Simulation summary

r2SCAN+rVV10 predicts that chlorine in an interstitial position in CdZn3Te4 [P-43m] has an effective volume of one added chlorine atom of 27.2 Å^3 and a change in total magnetic moment of the cell on adding one Cl atom of 1 Bohr magnetons.
r2SCAN meta-GGA gives chlorine in an interstitial position in pyrochlore Gd2Ru2O7 (remark: with one O atom pushed out of its site) an effective volume of one added chlorine atom of 20.3 Å^3.
r2SCAN meta-GGA predicts that chlorine in an interstitial position in Hf2AuN [P6_3/mmc] has an effective volume of one added chlorine atom of 19.6 Å^3 and a change in total magnetic moment of the cell on adding one Cl atom of 0.00 Bohr magnetons.
r2SCAN meta-GGA predicts that chlorine in an interstitial position in Ruddlesden–Popper Sr4Ti3O10 (remark: with one O atom pushed out of its site) has an effective volume of one added chlorine atom of 24.2 Å^3.
r2SCAN meta-GGA predicts that chlorine in an interstitial position in Zn2Sn2As3N [C2] has an effective volume of one added chlorine atom of 28.6 Å^3 and a change in total magnetic moment of the cell on adding one Cl atom of 0.00 Bohr magnetons.
r2SCAN meta-GGA predicts that chlorine in an interstitial position in Hf2GaC [P6_3/mmc] (remark: with one Ga atom pushed out of its site) has an effective volume of one added chlorine atom of 6.4 Å^3.
r2SCAN meta-GGA predicts that chlorine in an interstitial position in In2AlN3 [Cmc2_1] has an effective volume of one added chlorine atom of 19.4 Å^3 and a change in total magnetic moment of the cell on adding one Cl atom of 1 Bohr magnetons.
r2SCAN+rVV10 gives chlorine in an interstitial position in MgHg2Se3 [Imm2] an effective volume of one added chlorine atom of 24.5 Å^3 and a change in total magnetic moment of the cell on adding one Cl atom of 0.00 Bohr magnetons.
r2SCAN meta-GGA gives interstitial Cl in Ti2SiC [P63/mmc] an effective volume of one added chlorine atom of 21.1 Å^3 and a change in total magnetic moment of the cell on adding one Cl atom of 0.00 Bohr magnetons.
r2SCAN+rVV10 predicts that interstitial Cl in Hg2CdTe3 [Cc] has an effective volume of one added chlorine atom of 23.5 Å^3 and a change in total magnetic moment of the cell on adding one Cl atom of 0.00 Bohr magnetons.
r2SCAN meta-GGA gives interstitial Cl in TiNb3Sn2C2 [P3m1] an effective volume of one added chlorine atom of 31.4 Å^3 and a change in total magnetic moment of the cell on adding one Cl atom of 0.00 Bohr magnetons.